Simulation summary

transition state of the gas-phase abstraction Ta(N(CH3)2)5 + H → Ta(CH3NCH2)(N(CH3)2)4 + H2, doublet-state reaction by ωB97X-D3(BJ) -> breaking C–H bond length 1.25 Å, bond order (Mayer) of the C–H bond undergoing cleavage 0.64, r_H–H (bond being formed) 1.10 Å, Mayer bond-order index for the developing H-H bond 0.32
the reaction H2O* → OH* + H* on Mo(110) precovered with 2.9 (CH3)3CN per nm², 1.75 nm² cell by RPBE//rev-vdW-DF2 (remark: the clean surface's cell may differ in width) -> change in transition-state energy from the clean surface, with both energies relative to the gas 0.24 eV
In-Zn-O in the amorphous phase (In:Zn at. ratio 1:1), Zn atom (with a share of the trapped electrons; neighbours O at 1.98 and 1.98 Å; H at 1.67 Å; nearest metal In at 2.57 Å; 1.53 Å from the defect) at an O vacancy with one H 2.0 Å away (charge -1; as H on metal; the missing O was bonded to 3 In and 1 Zn; the metals nearest to the vacant site are Zn at 1.5 Å, In at 2.0 Å, In at 2.3 Å, In at 2.8 Å and In at 3.0 Å) by LAK on r²SCAN geometries (remark: such values missed their lab check; a learned potential made the glass; it may ionize in a larger cell; metals trap two of the electrons, and in HSE06 such forms are almost never as stable as charge +1) -> ⁶⁷Zn NMR quadrupolar coupling parameter C_Q -9.4 MHz, EFG asymmetry parameter η 0.51
all-amorphous Al2O3-on-In3GaZn2O8 stack, O atom (bonded to 3 Al at 1.82 to 1.87 Å; 2.0 Å from the defect's centre; 1.3 Å into the amorphous Al2O3 from the interface) at an O vacancy (charge +2; 0.6 Å into the amorphous In3GaZn2O8 from the interface) in a stack by HSE06 ΔSCF (remark: atoms' shifts narrowly missed their lab check; one small model of the interface; includes a wider rearrangement of the stack; atoms move off their sites) -> O 1s chemical shift relative to the same atom in the absence of the defect 2.52 eV
rutile SnO2 [P42/mnm], Ga on Sn's site, net spin 1 μB at charge 0 and 0 μB at charge -1 by HISS + one-dimensional multiphonon theory with HSE06 coupling (remark: other routes probably dominate; such values missed their lab check badly, and real capture can be far faster) -> direct multiphonon electron capture cross-section at 300 K, charge state 0 8.7e-23 cm²
Ga-Zn-O in the amorphous phase (Ga:Zn at. ratio 1:5), Zn atom (bonded to 4 O at 1.92 to 2.02 Å), quenched sample no. 7, free of defects by LAK on r²SCAN geometries (remark: such values missed their lab check; a learned potential made the glass) -> ⁶⁷Zn NMR quadrupolar coupling parameter C_Q 26.0 MHz
Al(dmap)I2* → AlI2* + dmap* on the Al-terminated NiAl(100) surface, dmap: 1-dimethylamino-2-propoxide by harmonic transition-state theory on r²SCAN+rVV10//rev-vdW-DF2 (remark: the same calculation in rev-vdW-DF2 missed its lab check on barriers; an adsorbate has partly split; close to its periodic image, so may depend on the cell's size) -> common logarithm of the rate constant of the back reaction in s⁻¹ per site, at 300 °C and unit coverages 7.0
non-crystalline In–Ga–Zn oxide with [In]:[Ga]:[Zn] = 5:1:3, O atom (bonded to 3 In; 1.46 Å from the defect) at interstitial H (charge +1; as a hydroxyl; nearest metals In at 2.6 Å, In at 2.6 Å, In at 2.7 Å, In at 2.7 Å and In at 2.8 Å) by DFT-r2SCAN (remark: such values missed their lab check; a learned potential made the glass; the sign means little, as η is near 1) -> ¹⁷O quadrupolar coupling constant C_Q 2.22 MHz, EFG asymmetry parameter η 0.94
amorphous InGaZnO4 cooled from the melt at 270 K/ps, O atom (bonded to 1 In and 3 Ga; 2.51 Å from the defect) at an O vacancy with one H 2.7 Å away (charge -1; as H on metal; the missing O was bonded to 1 In, 1 Ga and 1 Zn; the metals nearest to the vacant site are In at 1.3 Å, Ga at 1.6 Å, Zn at 2.7 Å, In at 3.1 Å and Ga at 3.4 Å) by HSE06 on r²SCAN geometries (remark: such values missed their lab check; a learned potential made the glass; metals trap two of the electrons, and in HSE06 such forms are almost never as stable as charge +1) -> ¹⁷O quadrupolar coupling constant C_Q -2.52 MHz
corundum (aluminum oxide), complex of Si on the Al site and Ge on the Al site, global-minimum configuration found for each charge state by DFT-r2SCAN (remark: not checked against measurements) -> relaxation volume in charge state 0 8.6 Å^3, slope of the defect formation energy versus biaxial strain in the (001) plane (tensile positive) for charge state 0 -263 meV/%, ∂E_form/∂ε for [100] uniaxial loading with free lateral relaxation, tensile strain positive, charge 0 -93 meV/%
reaction RhCp(CO)2* → Rh(cyclo[CCHCHCHCH])(CO)2* + H* on Rh(211) precovered with 7.9 NH per nm², 1.78 nm² surface supercell by optB88-vdW//rev-vdW-DF2 (remark: the same calculation in rev-vdW-DF2 missed its lab check on clean surfaces' barriers; an adsorbate's ring lies on the surface, and has nearly left its metal; the barrier may be too low, as DFT didn't follow the whole path; DFT didn't follow the whole path; the saddle is mainly another motion than the bond's breaking) -> activation energy from the adsorbed reactant 0.92 eV
(101)-oriented alpha-cristobalite SiO2 with 4.9 Q3 Si-OH surface sites per nm², band of the bend of OH bonded to Ru and Si (one mode per cell) at the reacting site before the step O-Ru(C5H5)* + H2O + H2O → O-Ru(OH)* + CpH + H2O (earlier: RuCp2 binds at O-H and loses Cp as CpH), 1.6 nm² supercell by DFT-PBEsol (remark: not checked against measurements; rough, from few k-points) -> I_IR per cell (in-plane, x + y) 370 km/mol
In-Zn-O in the amorphous phase (In:Zn at. ratio 2:1), O atom (bonded to 3 In at 2.05 to 2.17 Å), quenched sample no. 4, free of defects by r²SCAN with semicore states (remark: such values missed their lab check; a learned potential made the glass) -> ¹⁷O quadrupolar coupling constant C_Q 5.11 MHz
bond cleavage in CHOH* to yield CH* and OH* on the Si-terminated HfSi(210) slab (bulk cell with b < c < a) by RPBE//rev-vdW-DF2 -> activation energy from the adsorbed reactant 0.18 eV
gas-phase silyl group transfer between SiBr4 and SiH2Cl2 producing SiHCl2SiBr3 and HBr by r²SCAN-D4//ωB97X-D3(BJ) (remark: not checked against measurements) -> activation enthalpy ΔH‡ at 298 K for the singlet pathway from isolated reactants 236.6 kJ/mol
diamond cubic Si [Fd-3m], Se on Si's site next to Sn on Si's site, charge +1, spin 1/2, about C3v symmetry by DD-PBE0 on HSE06 geometries (remark: probably depends on the cell's size) -> total selenium spin population 0.03 electrons, total silicon spin population 0.91 electrons, total tin spin population 0.06 electrons
boron nitride (BN) [F-43m], complex of Mg on the B site and Mg on the B site, charge 0, spin 1, about C2v symmetry, nucleus: B with 4 N at 1.47 to 1.59 Å, 1.47 Å from the atom with the most spin, mean of 2 alike by r²SCAN on HSE06 geometries (remark: probably depends on the cell's size; the sign means little, as η is near 1) -> C_Q(¹¹B) 0.52 MHz
cubic boron arsenide, complex of the H interstitial and Be on the B site, charge 0, Cs symmetry, local vibrational mode: the 5th highest of 5, in a phonon gap by DFT-r2SCAN -> proportion of the vibrational mode's kinetic energy localised on the beryllium of the defect 0.62, normalized kinetic energy distribution (KED) weight in the mode for a neighboring As atom 2.19 Å away from the defect's Be 0.10, mode kinetic energy fraction on As at 2.10 Å from the defect Be atom (higher value of 2 such neighbors) 0.05, mode kinetic energy fraction on As at 2.10 Å from the defect Be atom (lower value of 2 such neighbors) 0.05, normalized kinetic energy distribution (KED) weight in the mode for a neighboring As atom 1.65 Å away from the defect's H 0.04, proportion of the vibrational mode's kinetic energy localised on the hydrogen of the defect 0.04
outward F diffusion at NiSi2(111) (Si-terminated), least strongly bound atom of the F adlayer (5.9 nm⁻², 3 per cell), from its lowest-energy site within 2.58 Å below the surface to its lowest-energy adsorption site, other adatoms remaining on the surface by rev-vdW-DF2 + harmonic transition-state theory (remark: not checked against measurements; a whole plane shifted sideways, so it may depend on the slab's size; the saddle leads to a state with another adatom moved) -> lg(k/s⁻¹) at 200 °C 4.5, lg(k/s⁻¹) at 300 °C 5.9, lg(k/s⁻¹) at 400 °C 6.9
Ge on In's site near the interface of amorphous HfO2 on amorphous In3GaZn2O8, 0.7 Å into the amorphous In3GaZn2O8 from interface 2, at a site bonded to 6 O by DFT-r2SCAN (remark: one site in one model; shallow levels aren't counted) -> most stable charge state over the full E_F range of the a-In3GaZn2O8 bandgap 1 e
2H-tungsten diselenide, complex of P on the Se site and O on the Se site, 2H, lattice fixed at experiment, q = 0, C1 by DFT-PBEsol -> average O–W bond length over 3 bonds to the defect O 2.061 Å, average P–W bond length over 3 bonds to the defect P 2.421 Å
(0001) face of wurtzite-structure ZnO after hydroxylation, carrying 5.6 OH bridges per nm², surface Zn atom (bonded to 3 O, and to O of the adsorbate; 1.4 Å below the adsorbate-free surface's top heavy atom) beside intact adsorbed iPrOH, areal coverage of 0.92 per square nanometer by PBEsol ΔSCF on r²SCAN+rVV10 geometries (remark: the slab has an unscreened polarization field; the slab's own field lowers the top's lines by roughly 0.2 eV against the substrate's; its calibration, in a metal, may not carry over; at best metastable, as a reacted form is lower; a bond of the surface opens) -> Zn 2p3/2 BE (vs. E_vac of the adsorbate-free surface, one-point calibration to experiment) 1024.19 eV
H2O2-induced Ge-O bond rupture in Ge(OH)F2-OSiH3 in water, without breaking the O-O bond of H2O2, a cluster model of SiGe's oxide, 3 additional explicit water molecules, 1 M etchant, associative mechanism by r²SCAN-D4/SMD//B3LYP-D4 (remark: this method missed its lab check) -> G(reactant complex) − G(separated reactants) at 25 °C 15.7 kJ/mol, free energy of intermediate 1 (adduct) at 25 °C with respect to the separated reactants -1.7 kJ/mol, second-intermediate free energy referenced to the free reactants (adduct, 25 °C) -6.5 kJ/mol, Gibbs energy ΔG of transition state 3 (germanium–oxygen bond formation) at 25 °C with respect to the reactants at infinite separation 12.7 kJ/mol, relative free energy ΔG of the adduct INT3 at 25 °C with the separated reactants as reference -4.7 kJ/mol, Gibbs free energy of the fourth transition state (H transfer) relative to the separated reactants at 25 °C 4.2 kJ/mol
the reactant complex of the gas-phase protolysis TaH3Cp2 + HI → TaH3CpI + CpH, singlet by ωB97X-D3(BJ) -> Ta-C internuclear distance for the bond broken in going from reactants to products 2.38 Å, Mayer bond order (MBO) of the Ta–C bond cleaved during the reaction 2.06, H-I internuclear distance for the bond broken in going from reactants to products 1.67 Å, Mayer bond order (MBO) of the H–I bond cleaved during the reaction 0.79, Ta–I distance (bond formed in the reaction) 4.30 Å, Mayer bond index of the Ta-I bond that the reaction creates 0.10
wurtzite gallium nitride, complex of interstitial N and Fe on the Ga site, spin magnetic moments of 4 and 3 μB in charge states 0 and -1, respectively by DFT-HSE06 -> ε(-1/0) − E_v 2.58 eV, E_c − ε(-1/0) 0.64 eV
wurtzite aluminum nitride, complex of a N vacancy defect and B on the Al site, total magnetic moment 1 μB for q = -2 and 0 μB for q = -3, metastable configuration at q = -2 by DD-r²SCAN (remark: it has rearranged away from the named sites; one charge is never the lowest (negative U); the same atoms are lower as another defect; such values missed their lab check) -> PL band width W(0 K) for hole capture by the -3 state 0.52 eV
beryllium- and hafnium-codoped wurtzite GaN, with 16.7% and 16.7% of cation sites occupied, respectively, relaxed lattice parameters and positions (zero stress), one Ga32Be8Hf8N48 SQS, no configurational averaging by DFT (LDA) (remark: not checked against measurements) -> cell length a 3.173 Å, c lattice parameter 5.032 Å
β-Ga2O3 [C2/m], Fe on Ga's site next to interstitial H, charge 0, spin 2, on the Ga site with 6 O at a mean 2.00 Å, about C1 symmetry, nucleus: O with 2 Ga at 1.80 to 1.89 Å and 1 Fe at 2.06 Å, 2.06 Å from the atom with the most spin by DFT-HSE06 -> spin-up minus spin-down p occupation in the atom's PAW sphere 0.032 electrons
InP [F-43m], ordered alloy with B on 1 of 8 In sites, neutral In7BP8 cell of symmetry F-43m, in tension along [111], other stresses relaxed by RPBE (remark: the structure may change to another form before the highest stress) -> true tensile stress at 4.7% strain 1.26 GPa, true tensile stress at 7.2% strain 2.74 GPa, true tensile stress at 9.7% strain 4.27 GPa, true tensile stress at 12.2% strain 5.59 GPa, true tensile stress at 14.7% strain 6.67 GPa, true tensile stress at 17.2% strain 7.47 GPa
non-crystalline In–Ga–Zn oxide with [In]:[Ga]:[Zn] = 2:1:1, O atom (bonded to 3 In and 1 Zn; 2.98 Å from the defect) at an O vacancy (charge 0; the missing O was bonded to 1 In and 2 Ga; nearest metals In at 1.6 Å, Ga at 1.7 Å, Ga at 2.2 Å, Zn at 3.4 Å and Zn at 3.5 Å) by DFT-r2SCAN (remark: not checked against measurements; a learned potential made the glass; with the core hole its sign may differ) -> initial-state O 1s core-level binding energy shift relative to the O average in the defect-free film 0.08 eV, O 1s BE shift (initial state only, same atom, defective minus pristine) 0.21 eV
freestanding Hf0.5Zr0.5O2 membrane with (100) faces and 6 cation layers, derived from the polar oIII polymorph (Pca2_1), polar axis c, Hf and Zr in alternate planes, 1×2 cell, bare, doped with 2 N for O and 1 O vacancy per 51 Å² cell, dopants in the outermost cation layer at the face with the lower vacuum level before doping by r²SCAN+rVV10 (remark: not checked against measurements; the doped film is only metastable) -> mean doping-induced bond-vector change in cation layer 1 from the face with the higher pre-doping vacuum level 0.12 Å, mean doping-induced bond-vector change in cation layer 2 from the face with the higher pre-doping vacuum level 0.15 Å, mean doping-induced bond-vector change in cation layer 3 from the face with the higher pre-doping vacuum level 0.19 Å, mean doping-induced bond-vector change in cation layer 4 from the face with the higher pre-doping vacuum level 0.26 Å, mean doping-induced bond-vector change in cation layer 5 from the face with the higher pre-doping vacuum level 0.39 Å, mean doping-induced bond-vector change in cation layer 6 from the face with the higher pre-doping vacuum level 0.68 Å
ruthenium (0001) surface, bare before adsorption, with 11.9 × 10¹⁴ I atoms/cm² adsorbed, surface unit cell of 0.76 nm² by r²SCAN+rVV10 (remark: a rebuilt layer, which a real surface needn't reach) -> mean net Bader charge on added I coordinated to 2 Ru and lying more than 0.6 Å below at least one of them -0.14 e, mean length of the bonds from added I to its Ru neighbours (2 bonded, one or more over 0.6 Å higher than the I) 2.684 Å